DFT results

Compound & Case & Method & Remark & Activation barrier (from the adsorbed state) [eV] & Transition-state energy (relative to the separated reactants) [eV] & Reverse barrier (from the adsorbed products) [eV] \\
\hline
OH-terminated α-cristobalite SiO$_{2}$(101) with 4.9 OH nm⁻² as single silanols & reaction O-BEt2* + NH3 → O-BEt(NH2)* + C2H6 (co-reactant's ligand exchange; following O-H* + BEt3 → O-BEt2* + C2H6; the grafted B is bonded to one O of the surface), simulation cell of area 1.63 nm² & rev-vdW-DF2//r²SCAN+rVV10 & r2SCAN+rVV10 missed its lab check on barriers & 1.41 & 0.54 & 1.68 \\